When Co1 In2 Sr1 (Cmcm) is calculated with DFT (LDA), the ΔHf is -0.20 eV per atom.

We ran EAM (force field) on Fe2 Ni1 W1 (P4/mmm) (at 2.5 GPa) (remark: doubtful: it relaxed to a cell whose proportions differ from the given one's by over 8%) and found that its atomic volume is 11.9 Å3/atom.